Simulation summary

Nb2GaN (niobium gallium nitride) (space group P63/mmc), (11-20) surface plane, 7.8-Å-thick slab
functional: DFT (r2SCAN)
remark: doubtful: it includes the strain energy of another functional's geometry
surface energy: 1.93 J/m^2

V-Mo compound V2Mo7 (space group P-3m1), N_{i}⁰ defect, supercell size: 36 atoms
functional: r²SCAN+rVV10+SOC
density of electronic states g(E) within roughly 0.4 eV on either side of the Fermi level: 0.545 states/eV per atom

Ti-Ir-Co compound Ti4IrCo (space group P4/mmm), (101) surface plane, 11.5-Å-thick slab
functional: GAM
density of electronic states g(E) within roughly 0.2 eV on either side of the Fermi level: 0.979 states/eV per atom
spin polarisation of the electronic states near the Fermi level: 1.03 %
largest on-site spin moment: 0.129 μ_B

Ag2SiS3 (space group P21/c), Pt_{Ag} defect (4-fold site), doped with 12.5% platinum
functional: OFR2
total magnetic moment per cell: 1 μ_B
largest on-site spin moment: 0.413 μ_B

Cs2Ca2H2Cl3F (space group Fmmm)
functional: HISS
bulk modulus B: 29 GPa

Ti6Pb2O (titanium lead oxide) (space group P-3m1), (10-10) surface plane, 10.3-Å-thick slab
functional: vdW-DF2
density of electronic states g(E) within roughly 0.2 eV on either side of the Fermi level: 1.218 states/eV per atom

Ti-W-Co compound Ti3WCo2 (space group P4/mmm)
functional: r²SCAN+rVV10
density of electronic states g(E) within roughly 0.2 eV on either side of the Fermi level: 0.822 states/eV per atom

Ti3GaC (titanium gallium carbide) (space group P4/mbm)
functional: DFT-PBEsol
elastic stiffness coefficient c33: 315.6 GPa
elastic stiffness coefficient c44: 82.84 GPa
Hill-averaged Poisson ratio: 0.251
longitudinal sound speed in the polycrystalline material: 7.459 km s⁻¹
transverse acoustic velocity vT in polycrystalline form: 4.301 km s⁻¹
Debye temperature (elastic): 590.8 K